Calculated properties

Task: estimate the LDA result for KGaSe₂ (potassium gallium selenide) in I-42d, #122 (fixed KInSe₂ cell) (remark: doubtful: it relaxed to a cell whose proportions differ from the given one's by over 8%).
Answer: CBM effective mass 0.25 m₀

Q: What does N12-SX give for 1T-Se₂Sn in P-3m1, #164 (+1.5% isotropic strain within the (10-10) plane)?
A: The CBM effective mass is 0.39 m₀.
When unstrained Se2Sn (trigonal, P-3m1) is measured, the electron mass is 2.9 m_e (density-of-states).

Task: estimate the r2SCAN result for CsAlSe2O8 in P-3m1 (at 8 GPa).
Answer: CBM effective mass 0.52 m₀

Task: estimate the r2SCAN result for Mg2Be4Se3Te3 in P3m1 (on the lattice of Cd2Be4Se3Te3) (remark: doubtful: two programs disagree under PBEsol).
Answer: CBM effective mass 0.25 m₀

Task: estimate the r²SCAN+D4 result for C₁₁H₇N in P2₁, #4 (remark: doubtful: the cell isn't fully relaxed).
Answer: CBM effective mass 3.06 m₀

Q: What does HSE06+D3(BJ) give for C₁₈H₁₂As₄ in P-1, #2 (remark: doubtful: the cells may differ in a second way, such as a distortion that only some of them made, so their differences needn't come from the stated change)?
A: The CBM effective mass is 0.73 m₀.

Task: estimate the HSE06 result for Li2InAsI6 in R-3.
Answer: CBM effective mass 0.48 m₀

Q: What does r2SCAN give for AgB₂LiS₄ in I-4, #82 (+3.38% shear deformation between [110] and [001])?
A: The CBM effective mass is 0.44 m₀.

Task: estimate the PBEsol result for B4 MgSe (under uniaxial strain of -2.25% in the [11-20] direction, other dimensions fixed).
Answer: CBM effective mass 0.19 m₀

Q: What does r2SCAN give for RbPbP (rubidium lead phosphide) in P6₃mc, #186 (fixed RbPbAs cell)?
A: The CBM effective mass is 0.62 m₀.

Task: estimate the PBEsol result for Cs2SnPbSe6 in P1 (-2% biaxial strain in the (001) plane).
Answer: CBM effective mass 0.53 m₀

Task: estimate the r²SCAN+rVV10 result for InGaS₃ (indium gallium sulfide) in Cmc2₁, #36 (+1.2% isotropic strain within the (010) plane).
Answer: CBM effective mass 0.23 m₀